Calculated properties

In2SnTe4 (space group P-42m) by r2SCAN+rVV10 => hole mass (in the ab plane) 0.48 m_e, hole mass (along c) 0.77 m_e
K2CuGa3Se6 (space group C2/c) by r2SCAN+rVV10 => field gradient Vzz (Cu) 1.01 ×10²¹ V/m², field gradient's asymmetry (Cu) 0.69, quadrupole coupling size (Cu) 5.36 MHz, highest NQR line (Cu) 2.89 MHz
Fe2NiPt8 (space group C2/m, No. 12) by DFT-r2SCAN => states at the Fermi level 0.71 per eV per atom
Ru2O3F3 (space group R-3) by DFT-r2SCAN => elastic constant (C11) 153 GPa, elastic constant (C12) 27.5 GPa, elastic constant (C13) 58.9 GPa, elastic constant (C33) 113 GPa, elastic constant (C44) 89.3 GPa, elastic constant (C14) 44.3 GPa
Ca4PdPt (space group C2/c, No. 15) by DFT-r2SCAN => calculated band gap with spin-orbit coupling 0.00 eV
C4H4Cl6Ga2N2 (space group P21/c, No. 14) by DFT-HSE06 => calculated band gap 4.05 eV
La2PdCu2 (space group C2/m) by DFT-r2SCAN => electrons per atom (filled shells, Cu 3d) 9.7, band centre from the Fermi level (filled shells, Cu 3d) -3.09 eV
Hf2Rh2BiSb (space group Pm, No. 6) by DFT-r2SCAN => energy above hull 1 meV/atom, cohesive energy 5.63 eV/atom, density 11.74 g/cm³, formation energy with spin-orbit coupling -0.870 eV/atom
Na(O2)F2 (space group P-1, No. 2) by r2SCAN+rVV10 => hole mass (at 8° from [10−1]) 0.79 m_e, hole mass (at 4° from b) 34 m_e
Fr2AgSbBr6 (space group Fm-3m, No. 225) by r2SCAN+rVV10 shifted to the HSE06 gap => refractive index at long wavelengths 2.28, electronic permittivity 5.22, refractive index at 589 nm 2.60, onset of direct absorption at 1 per μm 2.67 eV, calculated onset above band gap 1.16 eV, onset of direct absorption at 10 per μm 2.67 eV
Tl5IF4 (space group C2/m) by r2SCAN+rVV10 => energy of formation -1.59 eV/atom
C11H14BrKN4O2Pt (space group C2/m, No. 12) by r2SCAN+rVV10 => gap slope with pressure -26.2 meV/GPa, calculated gap slope with log volume 0.35 eV, calculated least direct gap slope with log volume 0.19 eV, hydrostatic bulk modulus 13.3 GPa